Simulation summary

When β-NaFeO2-type ZnGeN$_2$ is calculated with r2SCAN, the binding energy of a hydrogen-like donor is 29.4 meV, the orbital radius of a hydrogen-like donor is 24.4 Å and the static permittivity that screens a point charge is 10.0.
We ran HSE06 on HoSc(BO$_3$)$_2$ in #148 and found that its volume is 10.8 Å³/atom.
When Ag$_2$Al$_2$Se$_3$S in #5 is calculated with HSE06+D3, the volume is 22.8 Å³/atom.
We ran RPBE on a (10$\bar{1}$1)-oriented Ti$_{13}$Co$_8$Al$_9$ surface in #160 and found that its adsorption energy of N by RPBE is -2.48 eV.
We ran r2SCAN+rVV10 on a (010)-oriented CsNd$_2$Ag$_3$Te$_5$ surface in #63 (remark: 4f levels left out) and found that its ionization energy is 4.08 eV.
When a (10$\bar{1}$2)-oriented Hf$_2$InN surface in #194 is calculated with r2SCAN, the surface energy is 1.72 J/m2.
When SrAlH$_5$ in #62 is calculated with r2SCAN, the density is 2.27 g/cm³, the energy above competing phases is 55 meV/atom and the cohesive energy is 2.80 eV/atom.
We ran HSE06 on Rb$_3$PdNb$_4$(PO$_4$)$_8$ in #1 and found that its energy of formation is -2.42 eV/atom.
When a (001)-oriented InGe$_2$Sb surface in #122 is calculated with r2SCAN+rVV10, the surface energy is 0.69 J/m2.
When Ca3C3Cl2 in Cmcm is calculated with derived from HSE06, and from the study of self-trapping (r2SCAN, with the carrier's self-interaction removed), with any spin-orbit correction, the calculated band gap, with any spin-orbit shift, less the depth of the self-trapped hole's level is 1.21 eV.
We ran r2SCAN on a (100)-oriented InAl$_2$P$_3$ surface in #44 and found that its ionization energy is 5.82 eV.
We ran r2SCAN on Al$_4$TiO$_8$ in #12 and found that its shear modulus is 104 GPa and its Young's modulus is 263 GPa.
When ZrAgZn in #194 is calculated with r2SCAN, the shear modulus is 43 GPa and the Young's modulus is 113 GPa.
We ran r2SCAN+rVV10 on tetragonal potassium mercury tin telluride (K₂HgSnTe₄) in I4̄2m and found that its bulk modulus is 21 GPa.
We ran r2SCAN+rVV10 on AgCuCdSiS$_4$ in #7 and found that its volume is 20.3 Å³/atom.
We ran r2SCAN on Nd2OsSi2 in C2/m and found that its energy of the cheapest swap of two unlike atoms is 2.27 eV.